Computed values

Formula	Space group	Case	lab value	Functional	Result
PrAgSb2	P4/nmm	-	-	r2SCAN+rVV10	density 7.93 g/cm³; formation energy ΔEcp relative to the most competing phases -70 meV per atom; DOS at EF 0.20 per eV per atom
Ca2YW2O8(AsO4)	I41/a	-	density = 5.95 g/cm³ (paraniite-(Y), single crystal, calculated from X-ray cell)	r2SCAN+rVV10	density 6.02 g/cm³; formation energy ΔEcp relative to the most competing phases -7 meV per atom; cohesive energy per atom 6.33 eV/atom
CaB2C2	I4/mcm	-	-	r2SCAN meta-GGA	density 2.70 g/cm³; formation energy ΔEcp relative to the most competing phases -68 meV per atom; cohesive energy per atom 6.36 eV/atom
ScHf3N4	P63/mmc	no spin	-	r2SCAN meta-GGA	density 11.47 g/cm³; cohesive energy per atom 7.23 eV/atom; DOS at EF 0.235 per eV per atom
Ta3Nb2Re	Cmmm	-	-	r2SCAN meta-GGA	density 14.64 g/cm³; formation energy ΔEcp relative to the most competing phases 25 meV per atom; cohesive energy per atom 7.56 eV/atom; DOS at EF 0.95 per eV per atom
CaMnI4	C2/m	-	-	r2SCAN+rVV10	density 4.53 g/cm³; formation energy ΔEcp relative to the most competing phases 18 meV per atom; cohesive energy per atom 3.23 eV/atom
MnB4	Pnnm	spin-paired calculation	MnB4 (monoclinic): density = 4.45 g/cm³ (theoretical density from lattice)	r2SCAN meta-GGA	density 4.55 g/cm³; cohesive energy per atom 5.81 eV/atom; DOS at EF 0.411 per eV per atom
Gd2GeBr2	P-3m1	-	-	r2SCAN+rVV10	density 6.16 g/cm³; formation energy ΔEcp relative to the most competing phases -66 meV per atom; cohesive energy per atom 4.76 eV/atom
Li2GeTe3	Imm2	-	-	r2SCAN+rVV10	density 4.37 g/cm³; formation energy ΔEcp relative to the most competing phases 46 meV per atom; cohesive energy per atom 3.04 eV/atom
RbIrAs	P4/nmm	-	-	optB86b-vdW	density 6.57 g/cm³; formation energy ΔEcp relative to the most competing phases 17 meV per atom; DOS at EF 0.56 per eV per atom
Rb3NaNb4(PO4)8	P1	-	-	HSE06 hybrid DFT	density 2.97 g/cm³; formation energy ΔEcp relative to the most competing phases 9 meV per atom
WAlGe	P3212	-	-	r2SCAN+rVV10	density 10.60 g/cm³; formation energy ΔEcp relative to the most competing phases 0 meV per atom; cohesive energy per atom 5.49 eV/atom; DOS at EF 0.58 per eV per atom